Simulation summary

| Compound | Space group | Case | Method | Result |
|---|---|---|---|---|
| Ti₂VSn (110) | P4/mmm, #123 | film 4.7 angstroms in thickness | DFT-PBEsol | density of states within about 0.2 eV of the Fermi level 1.156 states/eV per atom; spin polarisation near the Fermi level -9.69 %; largest spin moment on one atom 1.287 μB |
| Y3Ge2 | P4/mbm | (100) surface, 3.8 Å film | r2SCAN+D3(BJ) | calculated band gap 0.0 eV |
| BaSr₂Ti₃O₉ | P3̄m1, #164 | Zr replacing Ti (site 1 of 2), 1 out of 6 | DFT-HSE06 | calculated widest gap near the Fermi level 3.398 eV; calculated gap between filled and empty levels 3.398 eV |
| Y₃Fe₄Ga₄ (001) | I4̄3m, #217 | film 3.6 angstroms in thickness | DFT-r2SCAN | density of states within about 0.2 eV of the Fermi level 0.838 states/eV per atom; spin polarisation near the Fermi level 1.52 %; largest spin moment on one atom 2.594 μB |
| La₄PdSn₃ | Pmm2, #25 | neutral vacant Sn site (site 3 of 3), 32-atom simulation cell, with respect to the elemental phases | PET-OMAD-S (machine-learned potential) | formation energy 2.0 eV |
| In₂Ga₃N₃As₂ (010) | Cm, #8 | film 7.2 angstroms in thickness | DFT-r2SCAN | mean distance to the nearest neighbour 2.055 Å; distance between the film's outermost nuclei 6.843 Å; shortest distance between two atoms 1.848 Å |
| ZrWMo₂S₈ | P3m1, #156 | La replacing Zr, 1 out of 4 | rev-vdW-DF2 | density of states within about 0.4 eV of the Fermi level 0.118 states/eV per atom |
| CaTi2Ir2 | I4/mmm | (100) surface, 6.3 Å film | BLYP | work function 2.7 eV |